crystal & symmetry & theory & relative total energy ΔE of the NaCl-type polymorph [meV per atom] \\
\hline
cubic CdO & No. 216 & r²SCAN+rVV10 & -131 \\
LiAt & F-43m & r²SCAN+rVV10 & -10 \\